Calculated properties

Crystal, Theory, Remark, Result
"hexagonal Pt2B(0001) on a B3 AlSb(110) substrate, coincidence cell 3", r²SCAN+rVV10 with HSE06 band edges, this method failed a lab check: a barrier's change between two metals on one substrate, electron barrier 0.871 eV; hole barrier 0.683 eV
ZrS2/MoTeSe vdW heterojunction, r²SCAN+rVV10 with HSE06 band edges, -, electron barrier from the lower sheet into the upper -0.745 eV